Calculated properties

Calculations on the (100) surface of Fe2Ni3 (space group C2/m) (3.5 Å film) with DFT-LDA yield a density of states within about 0.2 eV of the Fermi level of 1.337 states/eV per atom, a spin polarisation near the Fermi level of -61.75 % and a largest spin moment on one atom of 2.666 μB.
With GGA-PBEsol, we obtain for ordered W0.5Mo0.5C (space group P-6m2, no. 187) a density of states within about 0.2 eV of the Fermi level of 0.182 states/eV per atom and a mean Fermi velocity of 5.432 10⁵ m/s.
With WC, we obtain for FeB4 (space group Pnnm, no. 58) a density of states within about 0.2 eV of the Fermi level of 0.363 states/eV per atom.
With GGA-PBEsol, we obtain for the (101) surface of MoCo (space group P4/mmm) (17.0 Å film) a density of states within about 0.2 eV of the Fermi level of 0.874 states/eV per atom.
Calculations on the (001) surface of CoNiSi4 (space group C2/m) (12.9 Å film) with GGA-PBE yield a density of states within about 0.2 eV of the Fermi level of 0.365 states/eV per atom.
With AM05, we obtain for the (001) face of SrPtSi (space group P213, no. 198) (6.5 Å thick film) a density of states within about 0.2 eV of the Fermi level of 0.418 states/eV per atom.
Calculations on an atomically thin sheet of ZnSiCS (space group R3m, no. 160) (3-layer-thick film) with PBE+D3(BJ) yield a density of states within about 0.2 eV of the Fermi level of 0.234 states/eV per atom.
With vdW-DF-cx, we obtain for the (0001) face of RbSn3 (space group P63/mmc, no. 194) (8.1 Å thick film) (remark: doubtful) a density of states within about 0.2 eV of the Fermi level of 0.386 states/eV per atom.
With GGA-PBEsol, we obtain for WMoN2 (space group P3m1) a density of states within about 0.2 eV of the Fermi level of 0.641 states/eV per atom and a mean Fermi velocity of 3.686 10⁵ m/s.
Calculations on CdCuS2 (space group P3m1) with GGA-PBE yield a density of states within about 0.2 eV of the Fermi level of 0.544 states/eV per atom and a mean Fermi velocity of 3.572 10⁵ m/s.
With revPBE+D3, we obtain for a (11-20) thin film of AgAl (thickness ~9 Å, Sn replacing the outermost Al atoms) (remark: doubtful) a density of states within about 0.2 eV of the Fermi level of 0.404 states/eV per atom.
Calculations on an atomically thin sheet of HfVSe4 (space group P2/m, no. 10) (2-layer-thick film) with PBE+D3(BJ) yield a density of states within about 0.2 eV of the Fermi level of 0.434 states/eV per atom, a spin polarisation near the Fermi level of 75.17 % and a largest spin moment on one atom of 1.226 μB.
Calculations on the (001) face of Hf2NbN3 (space group Immm, no. 71) (14.2 Å thick film) with GGA-PBE yield a density of states within about 0.2 eV of the Fermi level of 0.438 states/eV per atom.
With r2SCAN meta-GGA, we obtain for LaNi2Si2 (space group I4/mmm, no. 139) a density of states within about 0.2 eV of the Fermi level of 0.690 states/eV per atom.
Calculations on the (100) surface of HfCoNiSi2 (space group I-4m2) (3.7 Å film) with GGA-PBE yield a density of states within about 0.2 eV of the Fermi level of 0.581 states/eV per atom.
With GGA-PBEsol, we obtain for the (0001) face of hcp Ru (4.2 Å thick film) a density of states within about 0.2 eV of the Fermi level of 1.343 states/eV per atom.
Calculations on the (10-10) face of AgCu2 (space group P-3m1, no. 164) (7.0 Å thick film) with DFT-LDA (remark: doubtful: the k-mesh, or the interpolation on it, may be too coarse) yield a density of states within about 0.2 eV of the Fermi level of 0.279 states/eV per atom.
Calculations on the (0001) surface of C40 VSi2 (space group P6422) (8.4 Å film) with BLYP yield a density of states within about 0.2 eV of the Fermi level of 0.624 states/eV per atom, a spin polarisation near the Fermi level of -9.64 % and a largest spin moment on one atom of 1.127 μB.
With GGA-PBE, we obtain for a (001) film of MgCuAl2 (about 14 Å thick, with Ti for the outermost Al) a density of states within about 0.2 eV of the Fermi level of 0.532 states/eV per atom, a spin polarisation near the Fermi level of 39.65 % and a largest spin moment on one atom of 0.856 μB.
Calculations on the (100) face of AgCuIn4 (space group I422, no. 97) (10.2 Å thick film) with GGA-PBEsol (remark: doubtful) yield a density of states within about 0.2 eV of the Fermi level of 0.492 states/eV per atom.
Calculations on C3Si5 (space group R3m, no. 160) with r2SCAN meta-GGA yield a density of states within about 0.2 eV of the Fermi level of 0.174 states/eV per atom.
Calculations on a (111) thin film of Cu (thickness ~10 Å, Ni replacing the outermost Cu atoms) with GGA-PBE yield a density of states within about 0.2 eV of the Fermi level of 1.024 states/eV per atom, a spin polarisation near the Fermi level of -53.02 % and a largest spin moment on one atom of 0.410 μB.
With GGA-PBE, we obtain for PtAu (space group R-3m, no. 166) a density of states within about 0.2 eV of the Fermi level of 0.565 states/eV per atom and a mean Fermi velocity of 6.697 10⁵ m/s.
Calculations on the (100) face of SrNi2Ge2 (space group I4/mmm, no. 139) (4.2 Å thick film) with GGA-PBEsol yield a density of states within about 0.2 eV of the Fermi level of 0.611 states/eV per atom.